First-principles data

Y3InN4 (R-3m), -2.4% uniaxial strain along [0001], other dimensions held; r2SCAN; calculated bandgap 1.32 eV
potassium nickel trifluoride (P4/mmm), at 1.5 GPa; HSE06; calculated bandgap 5.18 eV [experiment: KNiF3 (cubic perovskite, Pm-3m) at ambient pressure: band gap 6.2 eV (approximate value)]
Ti4Co7Si6 (Im-3m); PBE; calculated bandgap 0.00 eV
2H-tungsten diselenide (P63/mmc); HSE06; calculated bandgap 1.31 eV [experiment: band gap 1.21 eV (indirect, bulk)]
RuCoNi (P21/m), +0.5% biaxial strain in the (100) plane; vdW-DF2; calculated bandgap 0.00 eV
SrAl2SnO6 (R32); PW91; calculated bandgap 0.77 eV
WMo3S6Se2 (Cm), +4.5% biaxial strain in the (100) plane; PBE; calculated bandgap 0.17 eV
RuTaO4 (Cmmm); LAK; calculated bandgap 0.00 eV
SnNCl (P3m1), -2% uniaxial strain along [1-100]; GLLB-SC; calculated bandgap 2.30 eV
Li4CoZnIn2 (R3m), +1.6% biaxial strain in the (10-10) plane; PW91; calculated bandgap 0.00 eV
tellurium (Pm-3m), -3.6% biaxial strain in the (001) plane; PBEsol; calculated bandgap 0.00 eV [experiment: unstrained Te (P3121): band gap 0.35 eV (300 K)]
lead zirconate (Pm-3m), on the lattice of PbTiO3; PBEsol; calculated bandgap 2.31 eV
CuAu-ordered InGaP2 (P-4m2); GW (G0W0@PBE); calculated bandgap 1.70 eV [experiment: InGaP2 (phase not stated): band gap 1.8 eV]
Sn8C7Ge (P3m1); LDA; calculated bandgap 0.00 eV
TaRhS4, 2D sheet; r2SCAN+SOC; calculated bandgap 0.71 eV
alpha-tin monoxide (P4/nmm); rVV10; calculated bandgap 0.38 eV [experiment: band gap 0.7 eV (indirect, approximate)]